First-principles data

HSE06 predicts that Sn at the vanadium position (Sn_V) (site 2 of 2) in a sheet of V2MoO8 (1 out of 6) (remark: doubtful) has an electron affinity of 6.73 eV.
HSEsol gives a (11-20)-oriented surface of ordered AlP0.5As0.5 [R3m] (film thickness 4.0 Å) an electron affinity of 3.55 eV.
HSE06@PBE predicts that a sheet of Sb2SSeTe [R3m] (3 layers) (remark: doubtful) has an electron affinity of 4.29 eV.
HSE06 gives a (11-20)-oriented surface of GaAl3PAs3 [R3m] (film thickness 10.0 Å) an electron affinity of 4.26 eV.
r²SCAN predicts that a (11-20)-oriented surface of Ga2NP [P3m1] (film thickness 7.0 Å) has an electron affinity of 4.08 eV.
optB88-vdW gives a 2D slab of ordered MoS1.5Se0.5 [P21/m] (layer count 1) (remark: doubtful) an electron affinity of 4.50 eV.
WC gives a 2D slab of GeCrTe3 [R-3] (layer count 1) an electron affinity of 4.43 eV.
HSE06 predicts that the (010) surface of orthorhombic CsPbBr3 [Pnma] (4.5 Å film) has an electron affinity of 2.22 eV.
LDA gives a 2D slab of antimony telluride [Pnma] (3L) an electron affinity of 4.28 eV.
LDA predicts that the (10-10) surface of wurtzite SiGe [P63mc] (16.9 Å film, hydrogen-capped) has an electron affinity of 3.83 eV.
r²SCAN gives a (11-20)-oriented surface of geikielite (magnesium titanate) [R-3] (film thickness 10.2 Å) an electron affinity of 3.89 eV.
PBEsol predicts that a 2D slab of 1T-platinum diselenide (2L) has an electron affinity of 4.65 eV.
PBEsol predicts that a (010)-oriented surface of Al3NPAs [Imm2] (film thickness 3.7 Å) has an electron affinity of 3.84 eV.
LDA predicts that the (11-20) surface of CdGeO3 [R-3c] (10.6 Å film) (remark: doubtful: the cells may differ in a second way, such as a distortion that only some of them made, so their differences needn't come from the stated change) has an electron affinity of 5.35 eV.
PBE+D3 predicts that a 2D slab of tetradymite-type Bi2Te2Se [R-3m] (layer count 1) has an electron affinity of 4.51 eV.
HSE06@PBE predicts that a (001)-oriented surface of trirutile magnesium tantalate (film thickness 9.2 Å) has an electron affinity of 4.26 eV.
rev-vdW-DF2 predicts that the (110) surface of zinc-blende GaSb [F-43m] (17.6 Å film) has an electron affinity of 4.25 eV. Experimentally, it has an electron affinity of 4.06 eV (single crystal, (110) face, photoelectric threshold minus gap).
PBE gives a (001)-oriented surface of hafnium diselenide [P21/c] (film thickness 6.5 Å) an electron affinity of 4.85 eV.
r²SCAN gives a 2D slab of ordered InSe0.5S0.5 [P63mc] (layer count 1) (remark: doubtful) an electron affinity of 4.38 eV.
r²SCAN predicts that the (001) surface of CdHfO3 [C2/m] (7.1 Å film) has an electron affinity of 3.24 eV.
PBEsol gives a (11-20)-oriented surface of K2Be2AsP [P-6m2] (film thickness 5.7 Å) an electron affinity of 2.53 eV.
PBE+D3(BJ) predicts that a (11-20)-oriented surface of TlBiSeTe [R3m] (film thickness 8.7 Å) has an electron affinity of 3.69 eV.
r²SCAN gives a (10-10)-oriented surface of wurtzite zinc sulfide (film thickness 13.3 Å) an electron affinity of 3.60 eV. Measurements on ZnS (cubic, F-43m) find an electron affinity of 3.9 eV (298 K).
LDA gives a (11-20)-oriented surface of ScNbCo2Sb2 [R3m] (film thickness 4.2 Å) an electron affinity of 4.12 eV.
HSEsol predicts that a 2D slab of SnBiSbTe4 (remark: doubtful) has an electron affinity of 4.43 eV.
LDA gives a sheet of CdCl2-type NiCl2 [R-3m] (3 layers) an electron affinity of 5.59 eV.
PBEsol gives a 2D slab of ScSbSTe2 (remark: doubtful) an electron affinity of 3.45 eV.
HSE06@PBE gives a 2D slab of W2Mo2S5Se3 [Cm] (layer count 1) (remark: doubtful) an electron affinity of 3.28 eV.
PBE gives the (11-20) surface of Ga2PSb [P3m1] (8.1 Å film) an electron affinity of 3.71 eV.
r²SCAN predicts that a (100)-oriented surface of MgHg2Te3 [I-4m2] (film thickness 9.2 Å) has an electron affinity of 4.13 eV.
PBEsol gives the (001) surface of Al4GeO8 [C2/m] (22.7 Å film) an electron affinity of 4.56 eV.
LAK gives a 2D slab of ZrTiSn2S8 an electron affinity of 6.23 eV.